Computed values

[OFR2] CdScRhPt [F-43m, cubic]: ΔEf = -0.74 eV per atom